hybrid DFT (HSE06) gives the (001) surface of Y2Pt6Al in C2/m (6.0 Å film) an electron work function of 4.47 eV.
r2SCAN+SOC predicts that a (0001) slab of rhombohedral Au3AgSn3 in R-3 (11.5 Å film) (remark: doubtful: it includes the strain energy of another functional's geometry) has a surface energy of 0.39 J/m².
DFT-PBEsol predicts that Sr_Ba in cubic LiBa2RuO6 in Fm-3m (1 in 8) (remark: doubtful) has an energy of substitution of 0.19 eV.
DFT-PBEsol gives Cs_K in orthorhombic K2TiO3 in Cmcm (1 in 12) a calculated width of the largest electronic gap close to EF of 3.529 eV and a calculated gap between the highest occupied and lowest unoccupied levels of 3.529 eV.
EV93 predicts that hexagonal LiBeAs in P63mc has a mh* (harmonic average over directions) of 0.230 m_e.
DFT-PBEsol gives Mn_Mo (next to 6 Ge and 4 Si) in monoclinic WMo2Ge3Si3 in Cm (1 in 6) a unit-cell edge length a of 8.587 Å, a lattice constant b of 3.239 Å, a cell parameter along the c axis of 9.717 Å, an average bond length at the dopant site (10 nearest neighbors) of 2.617 Å and an atomic volume change ΔΩ/Ω0 of -1.063 %.
rMS-RPBEl gives V_Ti⁰ in rhombohedral Ti2WTa2C5 in R-3m (40-atom cell) a mean density of states in a window of roughly ±0.4 eV centred on EF of 0.300 states/eV per atom.
DFT (r2SCAN) predicts that Ru_Fe (8-fold site) in xifengite (Fe5Si3) (1 in 20) has a mean density of states in a window of roughly ±0.4 eV centred on EF of 0.693 states/eV per atom, a spin polarization near the Fermi level of -61.09 %, a total spin magnetic moment of the cell of 37.31 μB and a maximum local spin moment of 2.360 μB.